Computed values

HSE predicts that AgLa₂Ba [P4mm, #99] has an elastic constant C13 of 15.67 GPa, an elastic constant C33 of 33.91 GPa, an elastic constant C44 of 13.74 GPa, a Poisson's ratio (Hill average) of 0.272, a longitudinal speed of sound in a polycrystal of 2.594 km/s and a transverse speed of sound in a polycrystal of 1.452 km/s.

HSE gives Ni₂PdCuGe₂ [P4mm, #99] a volume of 13.4 Å³ per atom.

GGA-PBEsol gives TiV₄C₄ [I4/m, #87] a bulk modulus of 246 GPa.

GGA-PBEsol predicts that CsPb2F5 [I4/mmm] (+1.6% uniaxial strain along [100], other dimensions held) (remark: without LO-TO splitting) has a highest zone-center phonon of 324 cm⁻¹.

PBEsol+U predicts that GaNi₂Lu₂ [Immm, #71] has a volume of 16.9 Å³ per atom.

SOGGA gives GaMn₂Cr [Fm3̄m, #225] (remark: doubtful) a density of states within about 0.2 eV of the Fermi level of 0.788 states/eV per atom, a mean Fermi velocity of 2.206 10⁵ m/s, a spin polarisation near the Fermi level of -75.22 %, a shear modulus (Hill average) of 100.6 GPa, a Young's modulus (Hill average) of 263.1 GPa and an elastic constant C11 of 318.6 GPa.

rev-vdW-DF2 predicts that KHF [C2/m] has a formation energy of -1.84 eV per atom.

r²SCAN predicts that AlZn₂CuS₄ [I4̄2m, #121] has a density of 3.826 g/cm³, a mean distance to the nearest neighbour of 2.287 Å, a lattice constant a of 5.342 Å, a lattice constant c of 10.63 Å and a mean distance from the Al site to its 4 nearest neighbours of 2.265 Å.